Calculated properties

compound, symmetry, functional, lowest zone-centre optic mode frequency (negative when imaginary) [cm^-1]
Au2Na2TeSe, "P4mm, No. 99", r2SCAN meta-GGA, -77.39